According to MACE-MPA-0 (machine-learned potential), tetragonal Co2MgTa (space group P4/mmm) has a lowest zone-center optical phonon frequency (negative if imaginary) of 125.8 cm⁻¹.

According to r²SCAN+rVV10, hexagonal Cd2MnS3 (space group P63mc) (remark: not the ground state) has a magnetic moment of 0.83 μB per atom.